Computed values

Zr-Al compound Zr₂Al (I4/mcm), r2SCAN structure
functional: LAK + Boltzmann transport with a constant relaxation time
remark: the same calculation in r2SCAN missed its lab check on Hall coefficients for a constant mean free path
weak-field ordinary Hall coefficient at 295 K with the magnetic field along the a axis: 0.961 ×10⁻¹⁰ m³/C
normal Hall coefficient at 295 K in a weak magnetic field parallel to c (negative for n-type conduction): 3.52 ×10⁻¹⁰ m³/C
ordinary R_H at 295 K (low-field limit, directional average, negative if electron-like): 1.81 ×10⁻¹⁰ m³/C

CaNiH3 (Pm-3m), r2SCAN structure
functional: LAK + Boltzmann transport with a constant relaxation time
remark: the same calculation in r2SCAN missed its lab check on Hall coefficients for a constant mean free path
ordinary Hall effect (OHE) coefficient at 295 K (weak field, negative for electrons): 1.64 ×10⁻¹⁰ m³/C

LiLaSn2 (Cmcm), r2SCAN structure, axes c < a < b
functional: LAK + Boltzmann transport with a constant mean free path
remark: the same calculation in r2SCAN missed its lab check; so anisotropic that a polycrystal's value can lie far from the mean
weak-field ordinary Hall coefficient at 295 K with the magnetic field along the a axis: -28.8 ×10⁻¹⁰ m³/C
ordinary R_H at 295 K (H ∥ b, low-field limit, negative if electron-like): 1.80 ×10⁻¹⁰ m³/C
normal Hall coefficient at 295 K in a weak magnetic field parallel to c (negative for n-type conduction): -19.8 ×10⁻¹⁰ m³/C
ordinary R_H at 295 K (low-field limit, directional average, negative if electron-like): -15.6 ×10⁻¹⁰ m³/C

Sc-Sn compound Sc₅Sn₃ (P6₃/mcm), r2SCAN structure
functional: r2SCAN + spin-orbit coupling + Boltzmann transport with a constant relaxation time
remark: the same calculation in r2SCAN missed its lab check on Hall coefficients for a constant mean free path; a component's sign depends on the scattering that is assumed
weak-field ordinary Hall coefficient at 295 K with the magnetic field along the a axis: -9.44 ×10⁻¹⁰ m³/C
normal Hall coefficient at 295 K in a weak magnetic field parallel to c (negative for n-type conduction): 2.59 ×10⁻¹⁰ m³/C
ordinary R_H at 295 K (low-field limit, directional average, negative if electron-like): -5.43 ×10⁻¹⁰ m³/C

MoCo₂B₄ (molybdenum cobalt boride) (Immm), r2SCAN structure, axes a < b < c
functional: LAK + Boltzmann transport with a constant relaxation time
remark: the same calculation in r2SCAN missed its lab check on Hall coefficients for a constant mean free path; a component's sign depends on the scattering that is assumed
weak-field ordinary Hall coefficient at 295 K with the magnetic field along the a axis: -0.066 ×10⁻¹⁰ m³/C
ordinary R_H at 295 K (H ∥ b, low-field limit, negative if electron-like): -1.28 ×10⁻¹⁰ m³/C
normal Hall coefficient at 295 K in a weak magnetic field parallel to c (negative for n-type conduction): 0.561 ×10⁻¹⁰ m³/C
ordinary R_H at 295 K (low-field limit, directional average, negative if electron-like): -0.262 ×10⁻¹⁰ m³/C

Ni-Ga compound Ni₁₃Ga₉ (C2/m), r2SCAN structure, axes b < c < a
functional: r2SCAN + Boltzmann transport with a constant relaxation time
remark: this method missed its lab check on Hall coefficients for a constant mean free path
ordinary R_H at 295 K (low-field limit, directional average, negative if electron-like): -0.003 ×10⁻¹⁰ m³/C

Mo₂NiB₂ (molybdenum nickel boride) (Immm), axes a < b < c
functional: r2SCAN + Boltzmann transport with electron-phonon scattering
remark: this method missed its lab check on Hall coefficients for a constant mean free path; may not be converged
weak-field ordinary Hall coefficient at 295 K with the magnetic field along the a axis: 8.10 ×10⁻¹⁰ m³/C
ordinary R_H at 295 K (H ∥ b, low-field limit, negative if electron-like): -4.69 ×10⁻¹⁰ m³/C
normal Hall coefficient at 295 K in a weak magnetic field parallel to c (negative for n-type conduction): 4.96 ×10⁻¹⁰ m³/C
ordinary R_H at 295 K (low-field limit, directional average, negative if electron-like): 2.79 ×10⁻¹⁰ m³/C
phonon-limited Hall mobility at 295 K from direction-averaged transport coefficients: 12 cm² V⁻¹ s⁻¹

LuCoC₂ (lutetium cobalt carbide) (Amm2), axes a < b < c
functional: RPBE + Boltzmann transport with electron-phonon scattering
remark: the same calculation in r2SCAN missed its lab check on Hall coefficients for a constant mean free path; so anisotropic that a polycrystal's value can lie far from the mean
weak-field ordinary Hall coefficient at 295 K with the magnetic field along the a axis: 6.25 ×10⁻¹⁰ m³/C
ordinary R_H at 295 K (H ∥ b, low-field limit, negative if electron-like): -0.438 ×10⁻¹⁰ m³/C
normal Hall coefficient at 295 K in a weak magnetic field parallel to c (negative for n-type conduction): -4.19 ×10⁻¹⁰ m³/C
ordinary R_H at 295 K (low-field limit, directional average, negative if electron-like): 0.541 ×10⁻¹⁰ m³/C

anti-Th3P4-type La₄Sb₃, r2SCAN structure
functional: r2SCAN + Boltzmann transport with a constant mean free path
remark: this method missed its lab check; without dispersion, so weakly bound layers or chains may lie too far apart; the mean Hall coefficient's sign depends on the scattering that is assumed; the bands' parts of the mean Hall coefficient nearly cancel, so unequal scattering could change even its sign
ordinary Hall effect (OHE) coefficient at 295 K (weak field, negative for electrons): -1.56 ×10⁻¹⁰ m³/C

Nb₃B₄ (niobium boride) (Immm), r2SCAN structure, axes a < b < c
functional: PBEsol + Boltzmann transport with a constant mean free path
remark: the same calculation in r2SCAN missed its lab check
weak-field ordinary Hall coefficient at 295 K with the magnetic field along the a axis: -2.51 ×10⁻¹⁰ m³/C
ordinary R_H at 295 K (H ∥ b, low-field limit, negative if electron-like): -0.176 ×10⁻¹⁰ m³/C
normal Hall coefficient at 295 K in a weak magnetic field parallel to c (negative for n-type conduction): -1.26 ×10⁻¹⁰ m³/C
ordinary R_H at 295 K (low-field limit, directional average, negative if electron-like): -1.32 ×10⁻¹⁰ m³/C

YNiSi (yttrium nickel silicide) (Pnma), r2SCAN structure, axes b < a < c
functional: r2SCAN + Boltzmann transport with a constant mean free path
remark: this method missed its lab check; so anisotropic that a polycrystal's value can lie far from the mean
weak-field ordinary Hall coefficient at 295 K with the magnetic field along the a axis: 4.73 ×10⁻¹⁰ m³/C
ordinary R_H at 295 K (H ∥ b, low-field limit, negative if electron-like): -1.48 ×10⁻¹⁰ m³/C
normal Hall coefficient at 295 K in a weak magnetic field parallel to c (negative for n-type conduction): 3.07 ×10⁻¹⁰ m³/C
ordinary R_H at 295 K (low-field limit, directional average, negative if electron-like): 2.11 ×10⁻¹⁰ m³/C

L12 ScRh₃, r2SCAN structure
functional: HSE06 + Boltzmann transport with a constant relaxation time
remark: the same calculation in r2SCAN missed its lab check on Hall coefficients for a constant mean free path; the mean Hall coefficient's sign depends on the scattering that is assumed
ordinary Hall effect (OHE) coefficient at 295 K (weak field, negative for electrons): 1.44 ×10⁻¹⁰ m³/C

La-Ti-Bi compound La₃TiBi₅ (P6₃/mcm), r2SCAN structure
functional: LAK + Boltzmann transport with a constant mean free path
remark: the same calculation in r2SCAN missed its lab check; without dispersion, so weakly bound layers or chains may lie too far apart; the mean Hall coefficient's sign depends on the scattering that is assumed; so anisotropic that a polycrystal's value can lie far from the mean
weak-field ordinary Hall coefficient at 295 K with the magnetic field along the a axis: 7.31 ×10⁻¹⁰ m³/C
normal Hall coefficient at 295 K in a weak magnetic field parallel to c (negative for n-type conduction): -25.3 ×10⁻¹⁰ m³/C
ordinary R_H at 295 K (low-field limit, directional average, negative if electron-like): -3.56 ×10⁻¹⁰ m³/C

Ru-Al compound RuAl₂ (I4/mmm), r2SCAN structure
functional: r2SCAN + Boltzmann transport with a constant mean free path
remark: this method missed its lab check; its Fermi surface is small, so slight doping could change this greatly; it has a gap, or nearly one, in some functional, so may be no metal
weak-field ordinary Hall coefficient at 295 K with the magnetic field along the a axis: 325 ×10⁻¹⁰ m³/C
normal Hall coefficient at 295 K in a weak magnetic field parallel to c (negative for n-type conduction): 71.4 ×10⁻¹⁰ m³/C
ordinary R_H at 295 K (low-field limit, directional average, negative if electron-like): 240 ×10⁻¹⁰ m³/C

Nb₄N₅ (niobium nitride) (I4/m), r2SCAN structure
functional: r2SCAN + spin-orbit coupling + Boltzmann transport with a constant mean free path
remark: the same calculation in r2SCAN missed its lab check; so anisotropic that a polycrystal's value can lie far from the mean
weak-field ordinary Hall coefficient at 295 K with the magnetic field along the a axis: -2.41 ×10⁻¹⁰ m³/C
normal Hall coefficient at 295 K in a weak magnetic field parallel to c (negative for n-type conduction): -11.5 ×10⁻¹⁰ m³/C
ordinary R_H at 295 K (low-field limit, directional average, negative if electron-like): -5.43 ×10⁻¹⁰ m³/C

Mg₂Ir₅AlB₂ (magnesium iridium aluminum boride) (P4/mbm), r2SCAN structure
functional: r2SCAN + spin-orbit coupling + Boltzmann transport with a constant relaxation time
remark: the same calculation in r2SCAN missed its lab check on Hall coefficients for a constant mean free path; a component's sign depends on the scattering that is assumed; so anisotropic that a polycrystal's value can lie far from the mean
weak-field ordinary Hall coefficient at 295 K with the magnetic field along the a axis: 2.03 ×10⁻¹⁰ m³/C
normal Hall coefficient at 295 K in a weak magnetic field parallel to c (negative for n-type conduction): 6.34 ×10⁻¹⁰ m³/C
ordinary R_H at 295 K (low-field limit, directional average, negative if electron-like): 3.47 ×10⁻¹⁰ m³/C